According to DFT-HSE06, Au_Rh in Mg2NbRh4In [P4/mmm, #123] (sublattice concentration 1/16) has a density of states within about 0.4 eV of the Fermi level of 0.309 states/eV per atom.